Calculated properties

Hf6PtAl2 (space group P-62m), [1-100] axis strained by +1.6%, remaining dimensions unchanged; MVS; calculated band gap Eg 0.0 eV
C2H6Cd (space group P21/c); optB88-vdW; calculated band gap Eg 3.7 eV